Within r2SCAN shifted to the HSE06 gap, Er2Cu(SO4)2(TeO3)2 (No. 2) (remark: 4f levels left out) is found to have a direct absorption onset at α = 1 μm⁻¹ of 4.70 eV, a calculated absorption threshold measured from the band-gap energy of 0.37 eV, a direct absorption onset at α = 10 μm⁻¹ of 6.57 eV, a linear absorption coefficient (direct transitions, 589 nm) of 0.00 per μm and an ideal solar cell efficiency η (thickness L = 0.5 μm, direct absorption) of 0.0 %.
Ba2GdPaO6 (No. 12) was studied in r2SCAN shifted to the HSE06 gap, where its direct absorption onset at α = 1 μm⁻¹ equals 6.03 eV, its calculated absorption threshold measured from the band-gap energy equals 0.76 eV, its direct absorption onset at α = 10 μm⁻¹ equals 6.39 eV, its linear absorption coefficient (direct transitions, 589 nm) equals 0.00 per μm and its ideal solar cell efficiency η (thickness L = 0.5 μm, direct absorption) equals 0.0 %.
Within r2SCAN+U shifted to the HSE06 gap, FeRhF6 (No. 148) is found to have a direct absorption onset at α = 1 μm⁻¹ of 3.17 eV, a calculated absorption threshold measured from the band-gap energy of 0.10 eV, a direct absorption onset at α = 10 μm⁻¹ of 3.43 eV, a linear absorption coefficient (direct transitions, 589 nm) of 0.00 per μm and an ideal solar cell efficiency η (thickness L = 0.5 μm, direct absorption) of 2.9 %.
MgGeSiO5 (No. 15) was studied in r2SCAN shifted to the HSE06 gap, where its direct absorption onset at α = 1 μm⁻¹ equals 6.26 eV, its calculated absorption threshold measured from the band-gap energy equals 0.63 eV, its direct absorption onset at α = 10 μm⁻¹ equals 7.43 eV, its linear absorption coefficient (direct transitions, 589 nm) equals 0.00 per μm and its ideal solar cell efficiency η (thickness L = 0.5 μm, direct absorption) equals 0.0 %.
RbBiMo2O8 (No. 14) was studied in r2SCAN shifted to the HSE06 gap with spin–orbit coupling, where its direct absorption onset at α = 1 μm⁻¹ equals 3.80 eV, its calculated absorption threshold measured from the band-gap energy equals 0.00 eV, its direct absorption onset at α = 10 μm⁻¹ equals 3.84 eV, its linear absorption coefficient (direct transitions, 589 nm) equals 0.00 per μm and its ideal solar cell efficiency η (thickness L = 0.5 μm, direct absorption) equals 0.3 %.
Rb2CdBr4 (P21/m) was studied in r2SCAN+rVV10 shifted to the HSE06 gap, where its direct absorption onset at α = 1 μm⁻¹ equals 4.44 eV, its calculated absorption threshold measured from the band-gap energy equals 0.07 eV, its direct absorption onset at α = 10 μm⁻¹ equals 5.15 eV, its linear absorption coefficient (direct transitions, 589 nm) equals 0.00 per μm and its ideal solar cell efficiency η (thickness L = 0.5 μm, direct absorption) equals 0.0 %.
Rb2UCl6 (No. 12) was studied in r2SCAN+U shifted to the HSE06 gap, where its direct absorption onset at α = 1 μm⁻¹ equals 4.95 eV, its calculated absorption threshold measured from the band-gap energy equals 1.73 eV, its direct absorption onset at α = 10 μm⁻¹ equals 5.55 eV, its linear absorption coefficient (direct transitions, 589 nm) equals 0.00 per μm and its ideal solar cell efficiency η (thickness L = 0.5 μm, direct absorption) equals 0.3 %.
Sr5Nb4O15 (No. 164) was studied in r2SCAN shifted to the HSE06 gap, where its direct absorption onset at α = 1 μm⁻¹ equals 4.66 eV, its calculated absorption threshold measured from the band-gap energy equals 0.60 eV, its direct absorption onset at α = 10 μm⁻¹ equals 4.88 eV, its linear absorption coefficient (direct transitions, 589 nm) equals 0.00 per μm and its ideal solar cell efficiency η (thickness L = 0.5 μm, direct absorption) equals 0.0 %.
C14H40N6O16 (P-1) was studied in r2SCAN+rVV10 shifted to the HSE06 gap, where its direct absorption onset at α = 1 μm⁻¹ equals 5.67 eV, its calculated absorption threshold measured from the band-gap energy equals 0.50 eV, its direct absorption onset at α = 10 μm⁻¹ equals 6.57 eV, its linear absorption coefficient (direct transitions, 589 nm) equals 0.00 per μm and its ideal solar cell efficiency η (thickness L = 0.5 μm, direct absorption) equals 0.0 %.
Within r2SCAN shifted to the HSE06 gap, Na2SiO3 (No. 36) is found to have a direct absorption onset at α = 1 μm⁻¹ of 6.53 eV, a calculated absorption threshold measured from the band-gap energy of 0.78 eV, a direct absorption onset at α = 10 μm⁻¹ of 7.37 eV, a linear absorption coefficient (direct transitions, 589 nm) of 0.00 per μm and an ideal solar cell efficiency η (thickness L = 0.5 μm, direct absorption) of 0.0 %.
BaBiGaO4 (No. 11) was studied in r2SCAN shifted to the HSE06 gap, where its direct absorption onset at α = 1 μm⁻¹ equals 4.15 eV, its calculated absorption threshold measured from the band-gap energy equals 0.03 eV, its direct absorption onset at α = 10 μm⁻¹ equals 4.78 eV, its linear absorption coefficient (direct transitions, 589 nm) equals 0.00 per μm and its ideal solar cell efficiency η (thickness L = 0.5 μm, direct absorption) equals 0.0 %.
Cs3NdAs2O6 (No. 164) was studied in r2SCAN shifted to the HSE06 gap (remark: 4f levels left out), where its direct absorption onset at α = 1 μm⁻¹ equals 4.39 eV, its calculated absorption threshold measured from the band-gap energy equals 0.00 eV, its direct absorption onset at α = 10 μm⁻¹ equals 4.77 eV, its linear absorption coefficient (direct transitions, 589 nm) equals 0.00 per μm and its ideal solar cell efficiency η (thickness L = 0.5 μm, direct absorption) equals 0.0 %.